Calculated properties

## rhombohedral IrPt2Cu (space group #166)
DFT-r2SCAN results
shortest Pt–Cu bond length: 2.64 angstrom
shortest Ir–Ir bond length: 2.73 angstrom

## monoclinic Mg2AuZn6 (space group #12)
DFT-r2SCAN results
400–700 nm absorption cross section per volume of a sphere in water in the small-particle limit: 9.1 μm²/μm³
700–1350 nm absorption cross section per volume of a sphere in water in the small-particle limit: 3.2 μm²/μm³

## Cu2TiSn (space group P4/mmm)
DFT-r2SCAN results
DOS at E_F with SOC: 0.41 per eV per atom

## Mg2IrCu (space group P4/mmm)
DFT-r2SCAN results
Ir 5d contribution to N(E_F) in states per eV per Ir atom: 0.30
Cu 3d contribution to N(E_F) in states per eV per Cu atom: 0.070

## HoCr2Si2 (space group I4/mmm)
DFT-r2SCAN results
Re(ε) at 633 nm: 12
imaginary dielectric function ε_2(633 nm): 28

## trigonal Pd3P2Se6S2 (space group #164)
r2SCAN+rVV10 results
m_e*: 0.47 m0

## BaCa (space group Pmma)
DFT-r2SCAN results
imaginary part of the interband dielectric function at 0.5 eV: 36
imaginary part of the interband dielectric function at 0.75 eV: 25
imaginary part of the interband dielectric function at 1 eV: 22
imaginary part of the interband dielectric function at 1.25 eV: 17
imaginary part of the interband dielectric function at 1.5 eV: 14
imaginary part of the interband dielectric function at 2 eV: 11

## YSc2Fe (space group P4/mmm)
DFT-r2SCAN results
width of the hyperbolic region: 0.00 eV
average interband contribution to Im(ε) in the 800–2500 nm range: 27